r2SCAN meta-GGA predicts that Li5Zn6Sc3S13 (P3m1) has an E_f of -1.48 eV/atom.
HSEsol predicts that BaAgBr3 (Pnma, orthorhombic) has a theoretical electronic band gap of 3.03 eV.
r2SCAN meta-GGA gives Eu2BN2I (C2/m) a density of 5.48 g cm⁻³, a decomposition energy ΔEd (compound minus competing phases) of 12 meV atom⁻¹ and an E_coh of 5.02 eV/atom. Experimentally, Eu2BN2I (monoclinic) has a density of 5.57 g/cm³ (X-ray density from lattice parameters).
HSE06 hybrid DFT predicts that BaBeSi2O6 (Cc, monoclinic) has a theoretical lowest direct bandgap of 7.29 eV.
a learned potential, which relaxed it where DFT didn't gives Lu3CrSe6 (C2/m) a volume of the structure optimised with an ML potential alone of 24.98 A^3/atom, a MLFF formation energy at the MLFF-optimized geometry of -1.701 eV/atom and a distance to the convex hull for the structure optimised solely with a machine-learnt potential of 72 meV atom⁻¹.
r2SCAN meta-GGA predicts that MnCo2Zn (Fm-3m, cubic) has a density of 8.43 g cm⁻³, an E_coh of 3.53 eV/atom and an electronic DOS g(EF) of 0.49 per eV per atom.
r2SCAN meta-GGA predicts that Cs8Te3 (Pm-3m) has a theoretical electronic band gap of 0.24 eV.
r2SCAN meta-GGA predicts that LiEuYF6 (P312) has a cell volume per atom of 15.3 A^3/atom.
DFT (PBE) predicts that MnTa3O6 (P6_3/mcm, hexagonal) has a site magnetic moment (max.) of 4.17 μB, a magnetization of 0.00 T, an unsigned degree of spin polarisation at EF of 0.0 % and a FM stabilisation energy against the most favourable competing order of -2 meV per magnetic atom.
r2SCAN meta-GGA gives Lu2Au (Pnma) a cell volume per atom of 24.2 A^3/atom.
r2SCAN meta-GGA predicts that Sr3Lu2O2F8 (I4/mmm, tetragonal) has a cell volume per atom of 14.5 A^3/atom.
r²SCAN+rVV10 predicts that RaNi2Sb2 (C2/m) has a density of 8.11 g cm⁻³, a decomposition energy ΔEd (compound minus competing phases) of 12 meV atom⁻¹, an E_coh of 3.96 eV/atom and an electronic DOS g(EF) of 0.70 per eV per atom.
r²SCAN+rVV10 predicts that MoBr2F (Pmmn, orthorhombic) has a cell volume per atom of 24.2 A^3/atom.
GW (G₀W₀@r²SCAN) gives SiBPO6 (P1) (start: r²SCAN) a theoretical electronic band gap of 10.07 eV.
r2SCAN meta-GGA gives K3Rh5Te10 (Cm) an E_f of -0.65 eV/atom.
DFT (PBE) predicts that BaB2Se6 (Cmce) has a net magnetization of 0.00 μ_B/atom.